First-principles data

B2Ga4As3Sb3 (space group P3m1) | PET-OMat-S+D3(BJ) (machine-learned potential) | lowest zone-center optical phonon frequency (negative if imaginary): 25.02 cm⁻¹